{"compound": "rock-salt NaBr", "space_group": "Fm-3m", "system": "-3.6% biaxial strain in the (001) plane, other dimensions held", "expt.": "unstrained NaBr (Fm-3m): static permittivity = 6.28", "method": "PBEsol", "static permittivity": 5.8}
{"compound": "Fe1 Na1 O6 Zr2", "space_group": "Amm2", "method": "PBEsol", "remark": "not the ground state", "energy of formation [eV per atom]": -2.38}
{"compound": "NaMn2SnF9", "space_group": "C2/c", "method": "PBE+U", "volume [Å³ per atom]": 14.0}
{"compound": "ZrZn2In", "space_group": "P4/mmm", "method": "PBE", "density of states within about 0.2 eV of the Fermi level [states/eV per atom]": 0.343, "mean Fermi velocity [10⁵ m/s]": 6.097, "shear modulus (Hill average) [GPa]": 56.17, "Young's modulus (Hill average) [GPa]": 139.6, "elastic constant C11 [GPa]": 157.6, "elastic constant C12 [GPa]": 61.46}
{"compound": "Al1 B1 P1 Sb1", "space_group": "Pmm2", "method": "PBE", "lowest optical phonon at the zone centre (negative if imaginary) [cm⁻¹]": 116.7}
{"compound": "Be1 F4 Na1 Rb1", "space_group": "P6_3", "system": "cell parameters taken from KNaBeF4", "method": "MS2", "calculated smallest direct gap [eV]": 7.021}
{"compound": "N7 Nb2 Ti5", "space_group": "C2/m", "system": "+1.5% biaxial strain parallel to (010)", "method": "PBE", "density of states within about 0.4 eV of the Fermi level [states/eV per atom]": 0.456, "energy relative to the unstrained cell [meV/atom]": 7.617, "mean in-plane stress, positive in tension [GPa]": 7.999}
{"compound": "Hg3Cd4SeTe6", "space_group": "Cm", "method": "PET-MAD-S 1.6 (machine-learned potential)", "shear modulus (Hill average) [GPa]": 12.34, "Young's modulus (Hill average) [GPa]": 33.52}
{"compound": "NaBiS2", "space_group": "Cccm", "method": "PBEsol+D3", "remark": "doubtful: it includes the strain energy of another functional's geometry", "energy of formation [eV per atom]": -0.90}
{"compound": "Ge1 O6 Si2", "space_group": "C2", "system": "(001) biaxial strain, ε_∥ = +3.6%, ε_⊥ = 0", "method": "PBEsol", "mean electron mass [electron masses]": 0.54}
{"compound": "C4 Cr11 Tb3", "space_group": "Cmmm", "method": "PBE", "lattice constant a [Å]": 5.248, "lattice constant b [Å]": 8.852, "lattice constant c [Å]": 9.790}
{"compound": "Nb1 O5 Ta1", "space_group": "Pm", "system": "uniaxial [100] strain of -2.25%", "method": "PBEsol", "volume [Å³ per atom]": 13.6}
{"compound": "Ag1 Cl2 Li1", "space_group": "R-3m", "system": "uniaxial [0001] strain of -0.5%", "method": "PBE+D3", "remark": "without LO-TO splitting", "top optical phonon [cm⁻¹]": 315}
{"compound": "Ag1 In1 O2", "space_group": "R3m", "method": "revPBE", "remark": "doubtful: it includes the strain energy of another functional's geometry", "energy of formation [eV per atom]": -0.84}
{"compound": "Ca3 Cr1 O6 Rh1", "space_group": "R-3c", "method": "r2SCAN", "net moment [μB per atom]": 0.00}
{"compound": "Lu1 O7 Si2 Y1", "space_group": "C2", "method": "PBEsol", "hole mass (harmonic mean over directions) [m_e]": 2.567, "shear modulus (Hill average) [GPa]": 62.46, "Young's modulus (Hill average) [GPa]": 164.3, "Poisson's ratio (Hill average)": 0.316, "longitudinal speed of sound in a polycrystal [km/s]": 6.720}